Relaxed structures from a DFT study of ZrCp(NMe2)3 adsorbed on TiN(111), with a full layer of O in the places of the next N

They can include metastable forms and reference structures, such as a clean host or a free molecule. Learned potentials proposed many of the starting structures, and made any amorphous part.

A slab (C11H23N60O38Ti76Zr), relaxed in r2SCAN+rVV10 with the first 76 atoms held:
209
Lattice="13.0203 0 0 -6.5102 11.2759 0 0 0 33" pbc="T T F"
O 1.713 0.198 5
O 6.853 0.791 5
O 11.992 1.385 5
O 4.112 1.978 5
O 9.251 2.572 5
O 1.371 3.165 5
O 6.51 3.759 5
O -1.371 4.352 5
O 3.769 4.946 5
O 8.909 5.539 5
O 1.028 6.133 5
O 6.168 6.726 5
O -1.713 7.319 5
O 3.426 7.913 5
O -4.454 8.506 5
O 0.685 9.1 5
O 5.825 9.693 5
O -2.056 10.287 5
O 3.084 10.88 5
Ti 3.426 0.396 5.95
Ti 8.566 0.989 5.95
Ti 0.685 1.583 5.95
Ti 5.825 2.176 5.95
Ti 10.964 2.769 5.95
Ti 3.084 3.363 5.95
Ti 8.223 3.957 5.95
Ti 0.343 4.55 5.95
Ti 5.482 5.143 5.95
Ti -2.398 5.737 5.95
Ti 2.741 6.33 5.95
Ti 7.881 6.924 5.95
Ti 0 7.517 5.95
Ti 5.14 8.111 5.95
Ti -2.741 8.704 5.95
Ti 2.398 9.298 5.95
Ti -5.482 9.891 5.95
Ti -0.343 10.485 5.95
Ti 4.797 11.078 5.95
N 0 0 7.17
N 5.14 0.594 7.17
N 10.279 1.187 7.17
N 2.398 1.78 7.17
N 7.538 2.374 7.17
N -0.343 2.967 7.17
N 4.797 3.561 7.17
N 9.937 4.154 7.17
N 2.056 4.748 7.17
N 7.195 5.341 7.17
N -0.685 5.935 7.17
N 4.454 6.528 7.17
N -3.426 7.122 7.17
N 1.713 7.715 7.17
N 6.853 8.309 7.17
N -1.028 8.902 7.17
N 4.112 9.495 7.17
N -3.769 10.089 7.17
N 1.371 10.682 7.17
Ti 1.713 0.198 8.389
Ti 6.853 0.791 8.389
Ti 11.992 1.385 8.389
Ti 4.112 1.978 8.389
Ti 9.251 2.572 8.389
Ti 1.371 3.165 8.389
Ti 6.51 3.759 8.389
Ti -1.371 4.352 8.389
Ti 3.769 4.946 8.389
Ti 8.909 5.539 8.389
Ti 1.028 6.133 8.389
Ti 6.168 6.726 8.389
Ti -1.713 7.319 8.389
Ti 3.426 7.913 8.389
Ti -4.454 8.506 8.389
Ti 0.685 9.1 8.389
Ti 5.825 9.693 8.389
Ti -2.056 10.287 8.389
Ti 3.084 10.88 8.389
N 3.417 0.399 9.61
N 8.55 0.985 9.597
N 0.685 1.582 9.609
N 5.823 2.176 9.606
N 10.974 2.769 9.611
N 3.079 3.356 9.613
N 8.228 3.955 9.611
N 0.344 4.539 9.61
N 5.479 5.139 9.61
N -2.398 5.734 9.608
N 2.747 6.346 9.598
N 7.879 6.929 9.61
N -0.001 7.51 9.611
N 5.141 8.111 9.607
N -2.729 8.689 9.598
N 2.406 9.298 9.611
N -5.486 9.898 9.612
N -0.347 10.489 9.612
N 4.806 11.085 9.61
Ti 5.112 0.603 10.82
Ti 10.239 1.186 10.785
Ti 7.53 2.371 10.814
Ti 4.786 3.549 10.83
Ti 9.951 4.147 10.829
Ti 2.071 4.785 10.784
Ti 7.196 5.343 10.794
Ti -0.678 5.907 10.818
Ti 4.458 6.535 10.817
Ti -3.421 7.112 10.819
Ti 1.709 7.722 10.817
Ti 6.849 8.324 10.829
Ti -1.019 8.902 10.816
Ti 4.137 9.515 10.818
Ti -3.744 10.053 10.78
Ti 1.37 10.674 10.813
Ti 0.016 0.038 10.875
Ti 2.357 1.774 10.871
Ti -0.315 2.933 10.878
N 1.745 0.153 12.013
N 11.945 1.379 12.021
N 9.25 2.56 12.05
N 1.391 3.21 12.019
N 3.077 10.885 12.05
N 6.844 0.79 12.058
N 4.119 1.976 12.053
N 6.506 3.759 12.057
N -1.372 4.354 12.056
N 3.763 4.955 12.053
N 8.908 5.539 12.057
N 1.038 6.131 12.056
N 6.17 6.725 12.06
N -1.709 7.312 12.06
N 3.431 7.917 12.059
N -4.443 8.506 12.053
N 0.686 9.099 12.063
N 5.824 9.687 12.053
N -2.058 10.273 12.053
Ti 3.397 0.39 13.206
Ti 10.987 2.738 13.22
Ti 3.048 3.353 13.206
Ti 0.361 4.52 13.219
Ti -5.468 9.917 13.209
Ti 4.814 11.107 13.206
Ti 8.605 0.997 13.316
Ti 5.797 2.166 13.345
Ti 8.229 3.959 13.27
Ti 5.484 5.135 13.3
Ti -2.378 5.713 13.325
Ti 2.732 6.29 13.334
Ti 7.874 6.921 13.299
Ti -0.006 7.508 13.298
Ti 5.149 8.136 13.326
Ti -2.764 8.729 13.335
Ti 2.407 9.289 13.295
Ti -0.333 10.487 13.296
O 5.142 0.59 14.228
O 7.53 2.366 14.225
O 4.801 3.56 14.225
O 9.932 4.154 14.224
O 2.055 4.739 14.249
O 7.195 5.339 14.231
O -0.687 5.934 14.233
O 4.454 6.533 14.227
O -3.42 7.118 14.228
O 1.718 7.71 14.229
O 6.853 8.307 14.229
O -1.033 8.899 14.23
O 4.11 9.495 14.226
O -3.772 10.092 14.246
O 1.379 10.687 14.235
O 10.282 1.182 14.25
O 2.429 1.778 14.351
O -0.369 2.994 14.399
O 6.498 11.24 14.378
Ti 0.688 1.576 14.826
H 9.05 2.97 16.141
H 5.871 9.844 16.322
H 3.404 10.843 16.35
H -1.815 4.156 16.39
H 2.864 0.636 16.661
H 2.613 2.869 16.715
H 1.046 3.679 16.713
N 0.945 1.548 16.835
H -4.993 10.771 16.787
H 8.769 1.478 17.039
C 1.899 0.451 17.144
C 9.174 2.485 17.11
C 1.606 2.847 17.143
C 5.327 10.145 17.205
C 4.012 10.654 17.222
C -1.84 3.778 17.417
N 10.57 2.456 17.491
H 8.587 3.053 17.845
H -0.801 3.754 17.785
H -2.371 4.501 18.049
Zr 12.035 1.241 18.112
H 2.074 0.384 18.225
H 1.676 2.993 18.226
C 5.782 10.061 18.546
C 3.657 10.901 18.569
H 9.229 0.034 18.914
H 6.746 9.691 18.863
C 4.747 10.522 19.392
N -0.315 2 19.909
H -1.586 3.672 20.051
H 0.972 0.359 20.228
H 4.785 10.587 20.469
C -0.835 3.142 20.635
C 0.614 1.258 20.736
H -0.035 3.852 20.89
H 1.496 1.864 20.988
H -1.305 2.83 21.58
H 0.153 0.943 21.685

A slab (C11H23N60O38Ti76Zr), relaxed in r2SCAN+rVV10 with the first 76 atoms held:
209
Lattice="13.0203 0 0 -6.5102 11.2759 0 0 0 33" pbc="T T F"
O 1.713 0.198 5
O 6.853 0.791 5
O 11.992 1.385 5
O 4.112 1.978 5
O 9.251 2.572 5
O 1.371 3.165 5
O 6.51 3.759 5
O -1.371 4.352 5
O 3.769 4.946 5
O 8.909 5.539 5
O 1.028 6.133 5
O 6.168 6.726 5
O -1.713 7.319 5
O 3.426 7.913 5
O -4.454 8.506 5
O 0.685 9.1 5
O 5.825 9.693 5
O -2.056 10.287 5
O 3.084 10.88 5
Ti 3.426 0.396 5.95
Ti 8.566 0.989 5.95
Ti 0.685 1.583 5.95
Ti 5.825 2.176 5.95
Ti 10.964 2.769 5.95
Ti 3.084 3.363 5.95
Ti 8.223 3.957 5.95
Ti 0.343 4.55 5.95
Ti 5.482 5.143 5.95
Ti -2.398 5.737 5.95
Ti 2.741 6.33 5.95
Ti 7.881 6.924 5.95
Ti 0 7.517 5.95
Ti 5.14 8.111 5.95
Ti -2.741 8.704 5.95
Ti 2.398 9.298 5.95
Ti -5.482 9.891 5.95
Ti -0.343 10.485 5.95
Ti 4.797 11.078 5.95
N 0 0 7.17
N 5.14 0.594 7.17
N 10.279 1.187 7.17
N 2.398 1.78 7.17
N 7.538 2.374 7.17
N -0.343 2.967 7.17
N 4.797 3.561 7.17
N 9.937 4.154 7.17
N 2.056 4.748 7.17
N 7.195 5.341 7.17
N -0.685 5.935 7.17
N 4.454 6.528 7.17
N -3.426 7.122 7.17
N 1.713 7.715 7.17
N 6.853 8.309 7.17
N -1.028 8.902 7.17
N 4.112 9.495 7.17
N -3.769 10.089 7.17
N 1.371 10.682 7.17
Ti 1.713 0.198 8.389
Ti 6.853 0.791 8.389
Ti 11.992 1.385 8.389
Ti 4.112 1.978 8.389
Ti 9.251 2.572 8.389
Ti 1.371 3.165 8.389
Ti 6.51 3.759 8.389
Ti -1.371 4.352 8.389
Ti 3.769 4.946 8.389
Ti 8.909 5.539 8.389
Ti 1.028 6.133 8.389
Ti 6.168 6.726 8.389
Ti -1.713 7.319 8.389
Ti 3.426 7.913 8.389
Ti -4.454 8.506 8.389
Ti 0.685 9.1 8.389
Ti 5.825 9.693 8.389
Ti -2.056 10.287 8.389
Ti 3.084 10.88 8.389
N 3.417 0.399 9.61
N 8.55 0.985 9.597
N 0.685 1.582 9.609
N 5.823 2.176 9.606
N 10.974 2.769 9.611
N 3.079 3.356 9.613
N 8.228 3.955 9.611
N 0.344 4.539 9.61
N 5.479 5.139 9.61
N -2.398 5.734 9.608
N 2.747 6.346 9.598
N 7.879 6.929 9.611
N -0.001 7.51 9.611
N 5.141 8.111 9.607
N -2.729 8.689 9.598
N 2.406 9.298 9.611
N -5.486 9.898 9.612
N -0.347 10.489 9.612
N 4.806 11.085 9.61
Ti 5.112 0.603 10.82
Ti 10.239 1.186 10.785
Ti 7.53 2.371 10.814
Ti 4.786 3.549 10.83
Ti 9.951 4.147 10.829
Ti 2.071 4.785 10.784
Ti 7.196 5.343 10.794
Ti -0.678 5.907 10.818
Ti 4.458 6.535 10.817
Ti -3.421 7.112 10.819
Ti 1.709 7.722 10.817
Ti 6.849 8.324 10.829
Ti -1.019 8.902 10.816
Ti 4.137 9.515 10.818
Ti -3.744 10.053 10.78
Ti 1.37 10.674 10.813
Ti 0.016 0.038 10.875
Ti 2.357 1.774 10.87
Ti -0.315 2.933 10.878
N 1.745 0.153 12.013
N 11.945 1.379 12.021
N 9.249 2.56 12.05
N 1.391 3.21 12.018
N 6.844 0.79 12.058
N 4.119 1.976 12.052
N 6.505 3.759 12.056
N -1.372 4.354 12.056
N 3.762 4.955 12.053
N 8.908 5.539 12.056
N 1.037 6.131 12.056
N 6.17 6.725 12.06
N -1.709 7.312 12.06
N 3.431 7.917 12.059
N -4.443 8.507 12.053
N 0.686 9.099 12.063
N 5.824 9.687 12.053
N -2.058 10.273 12.053
N 3.077 10.885 12.05
Ti 3.397 0.39 13.206
Ti 10.987 2.738 13.22
Ti 3.048 3.353 13.205
Ti 0.361 4.52 13.219
Ti -5.468 9.917 13.209
Ti 4.814 11.107 13.207
Ti 8.604 0.997 13.316
Ti 5.797 2.167 13.345
Ti 8.229 3.959 13.269
Ti 5.484 5.135 13.299
Ti -2.378 5.713 13.325
Ti 2.732 6.29 13.334
Ti 7.874 6.921 13.299
Ti -0.006 7.508 13.298
Ti 5.149 8.136 13.327
Ti -2.764 8.73 13.335
Ti 2.407 9.289 13.295
Ti -0.334 10.487 13.296
O 5.142 0.59 14.228
O 7.529 2.366 14.224
O 4.801 3.56 14.225
O 9.932 4.154 14.225
O 2.055 4.739 14.248
O 7.195 5.339 14.231
O -0.687 5.933 14.233
O 4.454 6.533 14.227
O -3.42 7.118 14.228
O 1.717 7.71 14.229
O 6.853 8.307 14.23
O -1.033 8.899 14.23
O 4.11 9.495 14.226
O -3.773 10.092 14.246
O 1.378 10.687 14.235
O 10.282 1.182 14.25
O 2.429 1.779 14.35
O -0.369 2.994 14.398
O 6.498 11.241 14.379
Ti 0.688 1.577 14.826
H 9.038 2.941 16.138
H 5.908 9.844 16.333
H -1.841 4.147 16.384
H 3.43 10.814 16.359
H 2.878 0.673 16.666
H 2.6 2.902 16.704
H 1.023 3.692 16.712
N 0.949 1.561 16.836
H -4.964 10.79 16.789
H 8.774 1.442 17.032
C 1.915 0.476 17.147
C 9.168 2.454 17.105
C 1.596 2.868 17.139
C 5.362 10.142 17.216
C 4.041 10.636 17.232
C -1.862 3.77 17.411
N 10.563 2.44 17.486
H 8.574 3.013 17.842
H -0.823 3.76 17.781
H -2.404 4.487 18.041
Zr 12.041 1.245 18.113
H 2.088 0.411 18.228
H 1.672 3.015 18.221
C 5.819 10.069 18.557
C 3.684 10.885 18.578
H 9.252 0.009 18.922
H 6.788 9.712 18.876
C 4.779 10.522 19.402
N -0.327 2.024 19.908
H -1.636 3.666 20.046
H 0.997 0.413 20.23
H 4.817 10.592 20.478
C -0.875 3.153 20.632
C 0.618 1.304 20.738
H -0.092 3.883 20.887
H 1.486 1.931 20.991
H -1.338 2.832 21.577
H 0.163 0.979 21.686
